Relaxed structures from a DFT study of Si on C's site at the C core of the basal 30° Shockley partial in SiC (P63mc)

They can include metastable forms and reference structures, such as a clean host or a free molecule. Learned potentials proposed many of the starting structures, and made any amorphous part.

The defect in the dipole's cell (C447Si449, charge +2), relaxed in r2SCAN:
896
Lattice="19.1785 -20.1684 -0.681 18.2296 20.1684 0.7312 0 0 12.3107" pbc="T T T"
Si 20.816 -2.201 0.129
C 15.328 -0.339 0.054
C 17.272 -17.958 0.191
Si 20.833 -17.331 0.195
C 20.888 -15.442 0.248
C 20.895 -5.352 0.24
Si 19.106 -4.732 0.227
C 19.047 -2.835 0.154
C 24.429 -2.798 0.182
Si 15.483 -2.235 0.188
Si 26.207 -2.136 0.195
C 10.246 -0.523 0.157
Si 11.863 0.313 0.21
C 15.553 -15.438 0.285
Si 19.112 -14.809 0.259
C 19.142 -12.914 0.29
C 24.5 -12.919 0.313
Si 15.586 -12.296 0.325
Si 20.923 -12.287 0.291
C 15.594 -10.411 0.326
C 20.932 -10.397 0.302
Si 17.37 -9.778 0.302
Si 22.712 -9.758 0.323
C 17.364 -7.883 0.284
C 22.705 -7.858 0.316
Si 15.586 -7.274 0.3
Si 20.918 -7.244 0.282
C 15.563 -5.383 0.272
Si 13.784 -4.784 0.319
Si 24.472 -4.693 0.276
C 13.735 -2.877 0.282
C 13.807 -12.91 0.365
Si 26.286 -12.295 0.359
C 10.257 -10.4 0.43
C 26.286 -10.395 0.383
Si 12.038 -9.791 0.379
Si 28.069 -9.757 0.449
C 12.034 -7.907 0.361
Si 10.249 -7.317 0.431
Si 26.283 -7.205 0.39
C 10.243 -5.445 0.449
C 26.279 -5.295 0.357
Si 10.252 -2.379 0.446
C 28.066 -7.849 0.475
Si 8.475 -4.809 0.512
Si 29.895 -4.694 0.542
C 31.674 -5.346 0.596
C 8.485 -2.917 0.559
C 29.94 -2.799 0.603
C 3.229 -2.842 0.667
Si 5.005 -2.225 0.655
Si 31.754 -2.19 0.689
C 5.1 -0.325 0.744
Si 8.643 0.265 0.699
C 31.881 -0.297 0.836
Si 3.331 0.316 0.773
Si 35.422 0.321 0.838
Si 30.142 0.343 0.909
C 3.43 2.204 0.873
Si 7.039 2.807 0.945
C 8.836 2.13 0.998
C 30.201 2.24 1.025
Si 33.739 2.843 0.961
C 7.086 4.697 0.995
Si 5.296 5.35 0.965
Si 28.478 2.967 1.141
Si 10.696 5.318 1.125
Si 32.017 5.368 1.07
C 10.689 7.224 1.122
C 28.489 4.823 1.163
Si 26.709 5.414 1.24
C 26.707 7.292 1.232
Si 12.472 7.869 1.204
Si 28.487 7.893 1.174
C 12.464 9.763 1.214
Si 24.925 10.389 1.231
C 24.928 12.272 1.23
Si 12.473 12.93 1.247
C 24.994 2.251 1.313
C 12.497 4.701 1.256
C 23.179 4.75 1.32
Si 16.08 5.356 1.322
Si 21.404 5.372 1.339
C 16.051 7.249 1.278
C 21.382 7.263 1.307
Si 17.829 7.88 1.301
Si 23.153 7.892 1.284
C 17.818 9.767 1.291
C 23.148 9.773 1.267
Si 14.25 10.399 1.26
Si 19.597 10.4 1.292
C 14.254 12.296 1.281
C 19.605 12.294 1.301
Si 17.829 12.918 1.308
Si 23.158 12.903 1.273
C 17.855 14.807 1.34
C 23.177 14.791 1.305
Si 16.082 15.441 1.339
Si 21.411 15.43 1.34
Si 25.07 0.352 1.434
C 14.338 2.192 1.42
C 19.698 2.215 1.422
Si 12.532 2.818 1.365
Si 17.917 2.839 1.42
Si 23.221 2.863 1.368
C 17.862 4.726 1.352
C 16.136 17.336 1.4
Si 17.924 17.965 1.418
C 23.336 -0.297 1.521
Si 19.797 0.32 1.522
C 18.007 19.86 1.496
C 18.035 -0.323 1.555
Si 14.474 0.302 1.616
C 19.934 -17.959 1.72
Si 18.166 -17.329 1.738
C 16.388 -2.849 1.726
C 21.726 -2.822 1.691
Si 18.147 -2.214 1.679
Si 23.499 -2.181 1.686
C 12.721 -0.364 1.734
C 18.217 -15.441 1.793
Si 16.446 -14.809 1.824
Si 21.788 -14.81 1.797
C 21.818 -12.913 1.828
Si 18.251 -12.293 1.834
Si 23.603 -12.286 1.85
C 18.261 -10.404 1.839
Si 20.039 -9.768 1.837
C 14.699 -7.892 1.848
C 20.031 -7.872 1.823
Si 18.25 -7.257 1.816
C 18.225 -5.366 1.779
C 23.58 -5.332 1.817
Si 16.444 -4.748 1.792
Si 21.782 -4.717 1.773
C 27.205 -2.719 1.814
Si 12.842 -2.26 1.83
C 16.472 -12.917 1.855
Si 12.925 -12.285 1.915
C 12.929 -10.407 1.909
C 23.609 -10.392 1.867
Si 14.705 -9.784 1.868
Si 25.391 -9.751 1.912
C 25.386 -7.842 1.918
Si 12.919 -7.29 1.888
Si 23.596 -7.226 1.859
C 12.902 -5.401 1.875
Si 27.19 -4.65 1.902
Si 9.362 -9.792 1.98
C 9.358 -7.916 1.972
Si 7.587 -7.291 2.03
Si 28.965 -7.216 2.032
C 28.975 -5.313 2.05
Si 11.125 -4.801 1.97
C 11.094 -2.886 2.003
C 7.596 -5.41 2.057
Si 5.835 -4.758 2.113
Si 7.652 -2.264 2.14
Si 29.052 -2.158 2.143
Si 32.582 -4.718 2.159
C 5.874 -2.859 2.173
C 32.634 -2.823 2.227
Si 2.351 -2.209 2.218
C 7.787 -0.365 2.237
Si 34.433 -2.2 2.266
C 2.432 -0.312 2.292
Si 0.67 0.32 2.315
Si 6.007 0.296 2.298
Si 27.633 0.548 2.346
C 34.524 -0.305 2.365
Si 32.763 0.329 2.402
C 6.121 2.182 2.447
Si 4.337 2.829 2.432
C 29.273 -0.293 2.454
C 32.846 2.218 2.495
C 4.393 4.719 2.487
Si 9.779 2.744 2.626
Si 31.092 2.858 2.566
C 9.791 4.656 2.624
C 31.125 4.746 2.614
Si 7.997 5.324 2.559
C 8.007 7.231 2.583
C 27.617 2.366 2.704
Si 29.37 5.411 2.694
C 29.377 7.289 2.704
Si 9.79 7.865 2.651
C 9.786 9.764 2.677
Si 11.568 10.404 2.743
Si 25.849 2.914 2.823
C 25.825 4.787 2.797
Si 13.4 5.348 2.796
Si 24.052 5.393 2.843
C 13.376 7.242 2.756
C 18.719 7.256 2.846
C 24.04 7.278 2.821
Si 15.157 7.876 2.806
Si 20.494 7.884 2.844
Si 25.816 7.894 2.778
C 15.145 9.765 2.804
C 20.485 9.77 2.829
C 25.813 9.769 2.762
Si 16.927 10.399 2.828
Si 22.262 10.399 2.811
C 11.569 12.308 2.771
C 16.933 12.295 2.842
C 22.268 12.289 2.814
Si 15.154 12.921 2.83
Si 20.495 12.914 2.841
C 11.606 2.137 2.887
C 22.351 2.229 2.926
Si 15.247 2.835 2.945
Si 20.576 2.848 2.947
C 15.191 4.72 2.861
C 20.524 4.735 2.889
Si 18.747 5.363 2.884
C 15.18 14.811 2.862
C 20.52 14.803 2.872
Si 18.75 15.437 2.889
C 18.801 17.332 2.946
C 26.049 -0.247 2.987
Si 22.441 0.335 3.04
C 17.038 2.208 2.97
C 15.422 -0.337 3.128
C 20.689 -0.312 3.082
Si 17.161 0.313 3.085
C 19.046 -2.834 3.233
Si 20.813 -2.199 3.208
C 17.272 -17.958 3.268
Si 20.833 -17.33 3.272
C 20.888 -15.441 3.326
Si 19.111 -14.809 3.337
C 15.568 -5.383 3.347
C 20.895 -5.353 3.319
Si 19.106 -4.731 3.306
C 13.757 -2.879 3.343
C 24.444 -2.785 3.259
Si 15.503 -2.229 3.26
Si 26.235 -2.116 3.278
Si 11.799 0.255 3.299
C 15.554 -15.437 3.362
C 13.808 -12.91 3.442
C 19.141 -12.914 3.368
C 24.499 -12.918 3.39
Si 15.586 -12.295 3.401
Si 20.923 -12.287 3.368
Si 26.286 -12.296 3.435
C 15.594 -10.41 3.401
C 20.932 -10.397 3.379
Si 17.371 -9.778 3.379
Si 22.712 -9.759 3.4
C 12.034 -7.905 3.438
C 17.365 -7.883 3.36
C 22.705 -7.859 3.394
Si 15.587 -7.273 3.377
Si 20.918 -7.244 3.361
C 26.281 -5.295 3.432
Si 13.792 -4.776 3.39
Si 24.478 -4.686 3.353
C 10.257 -10.4 3.509
C 26.287 -10.396 3.46
Si 12.037 -9.789 3.454
Si 28.069 -9.757 3.526
Si 10.251 -7.31 3.495
Si 26.284 -7.204 3.467
C 10.246 -5.436 3.507
C 28.066 -7.848 3.552
Si 8.476 -4.804 3.594
Si 29.894 -4.695 3.625
Si 10.233 -2.335 3.616
C 31.673 -5.346 3.674
C 8.478 -2.923 3.658
C 3.222 -2.844 3.742
C 29.936 -2.801 3.693
Si 4.995 -2.223 3.728
Si 31.749 -2.185 3.774
C 5.077 -0.325 3.804
Si 3.323 0.316 3.841
C 31.861 -0.293 3.932
Si 8.592 0.265 3.858
Si 35.424 0.321 3.915
C 3.428 2.205 3.949
Si 30.102 0.351 4.004
Si 7.031 2.814 4.023
Si 33.739 2.843 4.038
Si 5.295 5.352 4.042
C 8.813 2.143 4.087
C 30.204 2.238 4.109
C 7.082 4.702 4.074
Si 32.018 5.368 4.147
C 10.222 -0.512 4.155
Si 28.473 2.923 4.228
C 28.485 4.798 4.245
Si 10.7 5.316 4.192
C 10.691 7.223 4.197
C 12.504 4.699 4.321
Si 26.711 5.408 4.318
C 26.708 7.288 4.31
Si 12.473 7.87 4.278
Si 28.487 7.895 4.252
C 12.464 9.764 4.29
C 23.148 9.773 4.344
Si 14.25 10.399 4.337
Si 24.925 10.391 4.308
C 24.927 12.275 4.305
Si 12.473 12.93 4.324
Si 23.157 12.903 4.349
C 24.993 2.26 4.388
Si 12.546 2.813 4.408
Si 23.221 2.864 4.444
C 17.864 4.728 4.431
C 23.178 4.751 4.397
Si 16.082 5.359 4.398
Si 21.403 5.372 4.417
C 16.052 7.251 4.357
C 21.381 7.263 4.385
Si 17.83 7.881 4.379
Si 23.152 7.892 4.361
C 17.818 9.768 4.369
Si 19.598 10.4 4.37
C 14.254 12.297 4.359
C 19.605 12.294 4.379
Si 17.829 12.918 4.386
C 17.855 14.807 4.418
C 23.175 14.79 4.38
Si 16.083 15.441 4.416
Si 21.409 15.429 4.416
Si 25.109 0.369 4.495
C 14.359 2.195 4.484
C 19.703 2.215 4.502
Si 17.921 2.841 4.498
C 16.137 17.335 4.477
Si 17.925 17.964 4.496
C 18.048 -0.321 4.647
C 23.355 -0.288 4.583
Si 14.55 0.302 4.646
Si 19.803 0.321 4.609
C 18.009 19.86 4.574
C 12.86 -0.371 4.735
C 19.934 -17.959 4.798
Si 18.166 -17.33 4.816
Si 21.783 -4.715 4.849
C 16.39 -2.848 4.809
C 21.729 -2.818 4.767
Si 18.151 -2.211 4.761
Si 23.503 -2.173 4.759
C 18.216 -15.441 4.871
Si 16.445 -14.809 4.902
Si 21.786 -14.807 4.874
C 16.472 -12.916 4.932
C 21.817 -12.911 4.905
Si 18.251 -12.292 4.912
Si 23.603 -12.286 4.927
C 18.26 -10.404 4.917
C 23.609 -10.391 4.945
Si 14.709 -9.787 4.945
Si 20.038 -9.768 4.915
C 14.708 -7.901 4.925
C 20.03 -7.872 4.901
Si 18.249 -7.257 4.893
Si 23.597 -7.226 4.935
C 12.931 -5.429 4.948
C 18.225 -5.366 4.857
C 23.581 -5.331 4.891
Si 16.444 -4.746 4.87
C 27.196 -2.729 4.895
Si 12.88 -2.273 4.883
Si 12.925 -12.284 4.991
C 12.93 -10.405 4.985
Si 25.391 -9.751 4.989
C 9.361 -7.907 5.045
C 25.387 -7.841 4.995
Si 12.933 -7.302 4.963
Si 11.158 -4.856 5.025
Si 27.188 -4.653 4.98
C 11.174 -3.02 5.033
Si 9.363 -9.787 5.056
Si 7.587 -7.29 5.106
Si 28.964 -7.217 5.11
C 7.591 -5.411 5.133
C 28.973 -5.317 5.128
Si 5.828 -4.762 5.188
Si 32.584 -4.719 5.236
C 5.848 -2.87 5.249
Si 7.603 -2.256 5.209
Si 29.022 -2.146 5.222
C 32.639 -2.826 5.303
Si 2.353 -2.209 5.297
Si 34.435 -2.2 5.343
C 7.62 -0.356 5.311
C 2.438 -0.312 5.374
C 34.531 -0.306 5.44
Si 0.672 0.319 5.395
Si 5.929 0.308 5.373
C 29.161 -0.262 5.515
Si 32.775 0.33 5.47
C 6.102 2.193 5.525
Si 4.328 2.839 5.509
C 32.85 2.219 5.572
Si 31.096 2.86 5.64
C 4.388 4.725 5.564
Si 7.999 5.327 5.632
Si 9.798 2.762 5.675
C 9.797 4.667 5.697
C 31.127 4.747 5.691
C 8.007 7.232 5.66
Si 9.79 7.867 5.725
C 27.588 2.37 5.777
Si 29.371 5.413 5.763
C 13.376 7.246 5.831
C 29.378 7.29 5.779
C 9.786 9.766 5.754
C 25.814 9.771 5.838
Si 11.569 10.404 5.82
C 11.569 12.307 5.848
C 10.257 -0.52 5.909
C 11.642 2.17 5.938
Si 25.835 2.925 5.898
C 15.19 4.722 5.939
C 25.819 4.794 5.877
Si 13.402 5.354 5.862
Si 24.049 5.396 5.921
C 18.719 7.256 5.925
C 24.039 7.28 5.898
Si 15.157 7.878 5.884
Si 20.494 7.885 5.922
Si 25.816 7.895 5.854
C 15.145 9.766 5.882
C 20.485 9.77 5.907
Si 16.928 10.4 5.905
Si 22.262 10.399 5.888
C 16.933 12.294 5.92
C 22.268 12.29 5.892
Si 15.154 12.92 5.908
Si 20.496 12.914 5.919
C 15.181 14.81 5.94
C 25.943 -0.285 6.044
C 17.037 2.208 6.049
C 22.355 2.229 6.006
Si 15.248 2.837 6.011
Si 20.578 2.848 6.027
C 20.525 4.735 5.968
Si 18.747 5.364 5.963
C 20.52 14.803 5.951
Si 18.75 15.437 5.967
C 18.801 17.332 6.026
Si 22.455 0.335 6.112
Si 27.587 0.551 6.14
C 15.413 -0.334 6.217
C 20.701 -0.311 6.164
Si 11.878 0.285 6.15
Si 17.162 0.315 6.173
C 17.271 -17.958 6.347
Si 20.83 -17.329 6.35
C 19.049 -2.833 6.314
C 24.428 -2.798 6.338
Si 15.504 -2.228 6.343
Si 20.817 -2.199 6.287
Si 26.207 -2.136 6.35
C 15.553 -15.437 6.441
C 20.887 -15.44 6.403
Si 19.111 -14.809 6.414
C 19.141 -12.914 6.445
Si 20.923 -12.287 6.445
C 17.364 -7.883 6.439
Si 20.919 -7.243 6.438
C 15.567 -5.381 6.427
C 20.896 -5.352 6.396
Si 19.107 -4.731 6.384
Si 24.472 -4.693 6.431
C 13.752 -2.869 6.432
C 13.807 -12.91 6.52
C 24.5 -12.919 6.468
Si 15.586 -12.295 6.48
Si 26.286 -12.292 6.51
C 15.595 -10.41 6.48
C 20.932 -10.396 6.457
C 26.286 -10.394 6.537
Si 12.038 -9.79 6.532
Si 17.371 -9.777 6.457
Si 22.712 -9.757 6.477
C 12.034 -7.905 6.513
C 22.705 -7.857 6.471
Si 15.587 -7.272 6.454
Si 26.283 -7.204 6.545
C 26.279 -5.295 6.512
Si 13.791 -4.773 6.466
Si 10.256 -2.335 6.494
C 10.257 -10.401 6.585
Si 28.069 -9.756 6.603
C 28.066 -7.848 6.63
Si 10.251 -7.311 6.573
C 10.248 -5.438 6.576
Si 8.48 -4.801 6.657
Si 29.895 -4.694 6.697
C 8.495 -2.91 6.701
Si 8.678 0.259 6.745
C 31.674 -5.346 6.751
C 3.224 -2.844 6.825
C 29.94 -2.799 6.758
Si 4.998 -2.225 6.809
Si 31.754 -2.19 6.845
C 5.075 -0.327 6.905
Si 3.319 0.316 6.934
C 31.881 -0.297 6.991
Si 35.421 0.321 6.994
C 3.425 2.205 7.028
Si 30.142 0.343 7.064
C 8.853 2.129 7.14
Si 7.043 2.804 7.085
Si 33.739 2.843 7.116
C 7.089 4.696 7.149
Si 5.297 5.35 7.117
C 30.202 2.24 7.18
Si 32.017 5.369 7.225
Si 28.478 2.967 7.296
C 28.489 4.823 7.318
Si 10.698 5.33 7.264
C 10.69 7.231 7.274
Si 28.488 7.893 7.329
C 12.503 4.723 7.394
Si 26.709 5.414 7.395
C 16.05 7.251 7.436
C 26.707 7.292 7.388
Si 12.474 7.871 7.355
Si 23.153 7.892 7.439
C 12.465 9.764 7.368
C 17.818 9.768 7.447
C 23.148 9.773 7.422
Si 14.25 10.399 7.415
Si 19.597 10.4 7.448
Si 24.925 10.389 7.384
C 14.254 12.297 7.436
C 24.927 12.272 7.381
Si 12.473 12.931 7.402
Si 23.157 12.903 7.428
C 24.994 2.251 7.47
Si 12.55 2.855 7.45
Si 23.221 2.863 7.525
C 17.861 4.727 7.511
C 23.179 4.751 7.476
Si 16.079 5.358 7.477
Si 21.403 5.372 7.496
C 21.381 7.263 7.463
Si 17.829 7.881 7.457
C 19.604 12.293 7.457
Si 17.828 12.918 7.464
C 17.855 14.807 7.496
C 23.176 14.79 7.46
Si 16.082 15.441 7.494
Si 21.409 15.429 7.495
Si 25.071 0.352 7.59
C 14.345 2.2 7.558
C 19.699 2.215 7.581
Si 17.917 2.841 7.577
C 16.135 17.336 7.556
Si 17.923 17.965 7.574
C 18.044 -0.322 7.73
C 23.337 -0.297 7.679
Si 14.502 0.313 7.706
Si 19.802 0.321 7.69
C 18.006 19.86 7.653
C 21.726 -2.821 7.848
Si 18.15 -2.213 7.841
Si 23.5 -2.18 7.843
C 12.71 -0.353 7.771
C 19.933 -17.959 7.876
Si 18.165 -17.329 7.894
C 18.217 -15.441 7.948
C 18.225 -5.366 7.935
Si 16.444 -4.748 7.948
Si 21.782 -4.717 7.929
C 16.388 -2.847 7.89
Si 16.446 -14.809 7.979
Si 21.787 -14.809 7.951
C 16.472 -12.917 8.01
C 21.818 -12.913 7.982
Si 18.251 -12.292 7.989
Si 23.602 -12.283 8.003
C 18.261 -10.404 7.995
C 23.609 -10.39 8.022
Si 14.706 -9.785 8.022
Si 20.039 -9.768 7.993
C 14.7 -7.893 8.002
C 20.031 -7.871 7.979
Si 12.921 -7.293 8.039
Si 18.25 -7.257 7.971
Si 23.596 -7.226 8.014
C 12.907 -5.404 8.022
C 23.58 -5.332 7.973
C 27.205 -2.719 7.969
Si 12.843 -2.261 7.957
Si 12.925 -12.286 8.07
C 12.929 -10.407 8.063
Si 9.364 -9.79 8.132
Si 25.391 -9.75 8.067
C 9.362 -7.911 8.121
C 25.387 -7.842 8.073
Si 11.131 -4.818 8.085
Si 27.19 -4.65 8.057
C 11.1 -2.897 8.076
Si 7.587 -7.295 8.179
Si 28.965 -7.216 8.187
C 7.596 -5.416 8.201
C 28.975 -5.313 8.205
Si 5.838 -4.758 8.264
Si 32.582 -4.718 8.314
C 5.885 -2.855 8.323
Si 7.669 -2.27 8.278
Si 29.052 -2.157 8.298
C 32.634 -2.823 8.383
Si 2.35 -2.209 8.375
Si 34.433 -2.2 8.422
C 7.837 -0.362 8.35
Si 5.999 0.298 8.43
C 2.427 -0.312 8.453
C 34.523 -0.305 8.521
Si 0.667 0.32 8.474
Si 27.633 0.548 8.501
C 29.273 -0.293 8.609
Si 32.762 0.329 8.557
C 6.125 2.184 8.597
Si 4.332 2.831 8.582
C 4.393 4.72 8.641
C 32.846 2.218 8.651
Si 9.764 2.792 8.74
Si 31.092 2.858 8.721
Si 7.992 5.339 8.707
C 8.005 7.239 8.737
C 9.791 4.681 8.771
C 31.125 4.746 8.77
Si 29.37 5.411 8.85
Si 9.79 7.869 8.804
C 9.786 9.767 8.832
C 27.617 2.366 8.859
Si 13.397 5.353 8.949
C 13.374 7.244 8.913
C 29.377 7.289 8.86
Si 25.817 7.895 8.933
C 25.814 9.77 8.916
Si 11.569 10.405 8.898
C 11.569 12.308 8.926
C 11.64 2.25 9.006
Si 25.85 2.915 8.979
C 15.184 4.717 9.019
C 20.523 4.735 9.046
C 25.825 4.788 8.953
Si 18.745 5.364 9.042
Si 24.053 5.393 8.999
C 18.719 7.256 9.003
C 24.041 7.278 8.976
Si 15.156 7.877 8.963
Si 20.494 7.885 9
C 15.144 9.765 8.96
C 20.485 9.77 8.985
Si 16.927 10.399 8.983
Si 22.262 10.399 8.966
C 16.933 12.294 8.998
C 22.269 12.289 8.97
Si 15.154 12.921 8.985
Si 20.496 12.914 8.996
C 15.18 14.811 9.018
C 20.52 14.802 9.029
Si 18.75 15.437 9.045
C 26.05 -0.247 9.143
C 17.023 2.205 9.127
C 22.35 2.229 9.083
Si 15.236 2.835 9.094
Si 20.574 2.848 9.105
C 18.8 17.331 9.103
C 20.691 -0.312 9.245
Si 17.136 0.312 9.245
Si 22.442 0.335 9.199
Si 11.973 0.474 9.199
C 15.356 -0.337 9.284
C 17.272 -17.958 9.424
Si 20.833 -17.33 9.426
C 19.045 -2.835 9.393
C 24.446 -2.786 9.414
Si 15.488 -2.236 9.415
Si 20.814 -2.2 9.367
Si 26.235 -2.116 9.434
C 15.554 -15.437 9.518
C 20.889 -15.441 9.481
Si 19.111 -14.809 9.492
C 19.142 -12.914 9.523
C 24.495 -12.911 9.545
Si 20.923 -12.287 9.523
C 20.932 -10.397 9.534
Si 17.371 -9.778 9.534
C 17.364 -7.883 9.515
C 22.704 -7.859 9.549
Si 15.586 -7.275 9.532
Si 20.918 -7.244 9.516
C 15.563 -5.383 9.502
C 20.894 -5.353 9.475
Si 13.785 -4.787 9.543
Si 19.106 -4.732 9.462
Si 24.478 -4.687 9.509
C 13.732 -2.876 9.496
C 13.808 -12.91 9.598
Si 15.586 -12.296 9.556
Si 26.284 -12.292 9.591
C 15.595 -10.411 9.556
C 26.286 -10.394 9.615
Si 12.038 -9.791 9.608
Si 22.712 -9.758 9.555
C 12.036 -7.907 9.591
Si 10.254 -7.313 9.645
Si 26.284 -7.204 9.622
C 26.281 -5.295 9.588
C 10.257 -10.399 9.663
Si 28.069 -9.756 9.682
C 28.066 -7.848 9.708
C 10.252 -5.432 9.655
Si 8.464 -4.836 9.745
Si 10.259 -2.545 9.71
C 31.673 -5.346 9.829
Si 29.894 -4.695 9.78
C 8.467 -2.956 9.802
C 29.936 -2.801 9.848
C 3.23 -2.842 9.897
Si 5.006 -2.225 9.88
Si 31.749 -2.185 9.929
Si 8.461 0.423 9.939
C 5.097 -0.325 9.954
Si 3.328 0.315 9.994
C 31.861 -0.293 10.088
Si 35.423 0.321 10.071
C 3.432 2.204 10.103
Si 30.102 0.351 10.16
C 8.805 2.218 10.223
Si 33.739 2.844 10.193
Si 7.002 2.857 10.17
C 7.074 4.727 10.227
Si 5.286 5.364 10.196
C 30.204 2.238 10.264
Si 32.018 5.369 10.302
Si 28.473 2.923 10.383
C 28.485 4.798 10.4
Si 10.694 5.326 10.352
C 10.688 7.228 10.353
Si 12.473 7.87 10.436
Si 28.487 7.895 10.407
C 12.464 9.763 10.447
C 24.994 2.26 10.543
C 12.497 4.715 10.486
Si 26.711 5.409 10.474
C 16.05 7.249 10.513
C 21.382 7.264 10.54
C 26.708 7.289 10.465
Si 17.829 7.88 10.535
Si 23.153 7.893 10.516
C 17.818 9.767 10.524
C 23.148 9.773 10.5
Si 14.25 10.399 10.493
Si 19.597 10.4 10.526
Si 24.925 10.39 10.462
C 14.254 12.296 10.514
C 19.605 12.293 10.534
C 24.93 12.275 10.459
Si 12.472 12.93 10.48
Si 17.828 12.918 10.542
Si 23.159 12.904 10.504
C 23.179 14.792 10.534
Si 10.46 -0.529 10.612
C 14.327 2.187 10.643
Si 12.539 2.847 10.598
Si 23.222 2.864 10.599
C 17.859 4.725 10.587
C 23.179 4.752 10.553
Si 16.077 5.356 10.557
Si 21.404 5.373 10.572
C 17.855 14.807 10.574
Si 16.083 15.441 10.572
Si 21.412 15.43 10.571
C 16.137 17.335 10.633
C 23.357 -0.289 10.739
Si 25.11 0.369 10.65
C 19.693 2.214 10.658
Si 17.911 2.838 10.655
Si 17.924 17.965 10.652
C 18.007 19.86 10.731
C 18.023 -0.324 10.802
Si 14.468 0.306 10.791
Si 19.79 0.32 10.764
C 21.73 -2.819 10.922
Si 18.142 -2.215 10.916
Si 23.505 -2.173 10.914
C 12.611 -0.397 10.879
C 19.937 -17.96 10.953
Si 18.167 -17.33 10.972
C 18.217 -15.441 11.026
Si 21.785 -14.807 11.031
Si 18.247 -7.258 11.049
C 18.221 -5.366 11.013
C 23.581 -5.332 11.047
Si 16.438 -4.748 11.027
Si 21.784 -4.716 11.005
C 16.375 -2.847 10.964
Si 12.849 -2.342 11.047
Si 16.446 -14.809 11.057
C 16.472 -12.916 11.088
C 21.817 -12.911 11.061
Si 12.925 -12.285 11.147
Si 18.251 -12.293 11.067
Si 23.601 -12.283 11.084
C 12.93 -10.406 11.141
C 18.26 -10.404 11.073
C 23.609 -10.39 11.101
Si 14.71 -9.791 11.101
Si 20.038 -9.768 11.071
Si 25.391 -9.75 11.145
C 14.71 -7.906 11.081
C 20.029 -7.872 11.057
Si 12.935 -7.314 11.119
Si 23.597 -7.226 11.091
C 12.932 -5.443 11.105
Si 27.188 -4.653 11.135
C 27.197 -2.729 11.05
Si 9.365 -9.787 11.211
C 9.365 -7.904 11.201
C 25.387 -7.841 11.151
Si 11.153 -4.903 11.209
C 11.156 -3.076 11.244
Si 7.587 -7.297 11.264
Si 28.964 -7.217 11.266
C 7.591 -5.421 11.293
C 28.973 -5.317 11.284
Si 5.831 -4.763 11.345
Si 32.584 -4.719 11.391
C 5.863 -2.865 11.404
Si 7.626 -2.27 11.359
Si 29.022 -2.146 11.377
C 7.695 -0.347 11.449
C 32.639 -2.826 11.458
Si 2.357 -2.209 11.451
Si 34.435 -2.2 11.498
C 2.445 -0.312 11.527
Si 0.675 0.319 11.55
Si 5.943 0.315 11.517
C 34.53 -0.306 11.596
Si 32.774 0.33 11.626
C 29.161 -0.263 11.67
C 6.111 2.196 11.676
C 32.849 2.219 11.728
Si 4.327 2.839 11.665
C 4.389 4.725 11.719
Si 31.096 2.86 11.795
C 31.127 4.748 11.846
Si 7.994 5.334 11.794
C 8.006 7.235 11.816
C 27.588 2.37 11.933
Si 9.786 2.775 11.86
C 9.793 4.671 11.858
Si 29.371 5.414 11.919
C 29.377 7.29 11.934
Si 9.79 7.867 11.885
C 9.786 9.765 11.911
C 25.819 4.794 12.032
Si 13.396 5.35 12.037
C 13.373 7.242 11.992
Si 15.156 7.876 12.041
Si 25.817 7.896 12.01
C 15.144 9.765 12.038
C 25.815 9.772 11.994
Si 11.569 10.404 11.977
Si 22.262 10.4 12.043
C 11.569 12.307 12.004
C 22.27 12.291 12.047
C 11.629 2.169 12.119
Si 25.835 2.925 12.053
C 15.183 4.713 12.095
C 20.525 4.735 12.122
Si 18.747 5.363 12.118
Si 24.05 5.397 12.076
C 18.72 7.256 12.079
C 24.04 7.281 12.053
Si 20.494 7.885 12.077
C 20.486 9.771 12.062
Si 16.927 10.399 12.061
C 16.933 12.294 12.075
Si 15.154 12.92 12.063
Si 20.496 12.915 12.074
C 15.181 14.81 12.095
C 20.522 14.804 12.105
Si 18.752 15.437 12.122
C 25.944 -0.285 12.199
C 17.02 2.204 12.205
C 22.354 2.228 12.159
Si 15.233 2.828 12.186
Si 20.576 2.847 12.18
C 18.804 17.333 12.18
C 20.698 -0.312 12.313
Si 17.121 0.312 12.317
Si 22.453 0.335 12.264
Si 27.588 0.552 12.295
